Computed values

Crystal; Space group; System; Theory; Remark; Result
BeCd2O3; Cmc2_1, orthorhombic; (110) surface, film 5.0 angstroms in thickness; hybrid DFT (HSE06); -; calculated smallest direct gap 2.794 eV
Cu2InAlTe4; I-42m; -; HISS; -; calculated smallest direct gap 1.504 eV
SrScAgTe3; P2_1/m, monoclinic; -; HISS+SOC; -; "calculated smallest direct gap 1.200 eV; hole mass (harmonic mean over directions) 0.334 m_e"
In2Ga2P3As; -; thin film exposing the (11-20) face, ~10 Å thick, indexed on the ordered crystal's axes, outermost As replaced by N; DFT (r2SCAN); -; calculated smallest direct gap 1.442 eV
SrPdF6; R-3m, rhombohedral; (11-20) surface, film 3.6 angstroms in thickness; HISS; -; calculated smallest direct gap 5.588 eV
K2NiF4-type Ca2SiO4; -; (100) surface, film 5.3 angstroms in thickness; hybrid DFT (HSE06); -; calculated smallest direct gap 3.852 eV
RuO3; P6_322, hexagonal; (11-20) surface, film 4.7 angstroms in thickness; hybrid DFT (HSE06); doubtful; calculated smallest direct gap 0.344 eV
KInGe2O6; C2/c, monoclinic; (001) surface, film 10.9 angstroms in thickness; r2SCAN+D3(BJ)-ATM; -; calculated smallest direct gap 2.046 eV
MgMn2O8; P-3m1, trigonal; atomically thin sheet, layer count 1; HSE06+D3; -; "calculated smallest direct gap 3.156 eV; hole mass (harmonic mean over directions) 1.821 m_e"
Cu2GeO3; Cc, monoclinic; -; HISS; -; "calculated smallest direct gap 2.598 eV; hole mass (harmonic mean over directions) 3.755 m_e"
Li5ReN4; Pmmn; (010) surface, 10.0 Å film; hybrid DFT (HSE06); -; calculated smallest direct gap 3.398 eV
Sn2ZrF8; C2/m, monoclinic; atomically thin sheet, layer count 2; HISS; -; calculated smallest direct gap 5.970 eV